First-principles data

At the AM05 level, Y4CoNi2Ga in Pmm2 (remark: doubtful: it includes the strain energy of another functional's geometry) shows a mixing enthalpy with respect to Pmm2 Y₄Co₃Ga and Pmm2 Y₄Ni₃Ga of 5.539 meV atom⁻¹.